{"compound": "HfZr2Cu", "space_group": "P4/mmm", "system": "+1.6% biaxial strain in the (001) plane", "method": "r2SCAN meta-GGA", "unit-cell edge length a [Å]": 3.222, "unit-cell edge length c [Å]": 7.800, "crystal density [g cm⁻³]": 8.706, "mean nearest-neighbour distance [Å]": 2.932, "shortest Cu–neighbor distance in the first coordination shell [Å]": 2.861, "longest Cu–neighbour distance in the first coordination sphere [Å]": 3.222}
{"compound": "Ba4RhAsBrCl", "space_group": "P2/m", "system": "-1% uniaxial strain along [010]", "method": "r2SCAN meta-GGA", "longest Rh–neighbour distance in the first coordination sphere [Å]": 3.113, "average lateral strain [%]": 0.308}
{"compound": "RhNiCuAl3", "space_group": "Amm2", "method": "MACE-MPA-0 (machine-learned potential)", "remark": "without LO-TO splitting", "highest optical phonon frequency at Γ [cm-1]": 352}
{"compound": "YFe2Ga2C", "space_group": "P4/mmm", "method": "vdW-DF-cx", "mean atomic volume [Å³/atom]": 13.4}
{"compound": "Cd2Zr2Zn", "space_group": "I4/mmm", "method": "r2SCAN meta-GGA", "density of states within about 0.2 eV of the Fermi energy [states/eV per atom]": 0.673, "orientationally averaged unscreened plasma frequency [eV]": 4.293, "intraband plasma frequency ω_p (E ∥ ab) [eV]": 4.911, "c-axis Drude plasma frequency [eV]": 2.655, "directionally averaged resistivity–mean free path product [10⁻¹⁶ Ω m²]": 14.45, "ρλ figure of merit for basal-plane transport [10⁻¹⁶ Ω m²]": 10.83}
{"compound": "Co2Al2Ge", "space_group": "P-3m1", "method": "r2SCAN meta-GGA", "wavenumber of the lowest-lying optical phonon at the Brillouin zone centre (negative if imaginary) [cm-1]": 156.4}
{"compound": "Rb4GaBr5", "space_group": "I4", "method": "DFT (PBEsol)", "remark": "without LO-TO splitting", "highest optical phonon frequency at Γ [cm-1]": 116}
{"compound": "ZrTa2VSi2", "space_group": "Cm", "method": "DFT (PBEsol)", "E_f [eV atom⁻¹]": -0.56}